PBEsol gives a (110) film of SrSiAs2 (about 10 Å thick (on the ordered crystal's own axes), with P for the outermost As) an ionization potential of 4.2 eV.

BEEF-vdW gives Zn3Cd2S4Se (P1, triclinic) a mean electron mass of 0.14 electron masses.

HISS gives Nb8Au(110) (I4/mmm, tetragonal) (d_slab = 6.8 Å) (remark: doubtful: it includes the strain energy of another functional's geometry) a surface energy of 2.9 J/m².

OFR2 gives NiZnAs(001) (P4/nmm, tetragonal) (d_slab = 16.6 Å) (remark: doubtful: it includes the strain energy of another functional's geometry) a surface energy of 1.0 J/m².

HISS gives TiPt4Se10 (P-3m1, trigonal) a density of states within about 0.4 eV of the Fermi level of 0.086 states/eV per atom.

optPBE-vdW predicts that a neutral Ti-on-Pt antisite in TiPt2Ga (Pmmn) (32-atom cell) has a density of states within about 0.4 eV of the Fermi level of 0.642 states/eV per atom.

r²SCAN+SOC gives the (110) surface of Nb5V (C2/m) (12.2 Å film) a work function of 3.6 eV.

PBEsol gives KCo2Se2 (I4/mmm) a transverse speed of sound in a polycrystal of 2.277 km/s and an elastic Debye temperature of 283.1 K.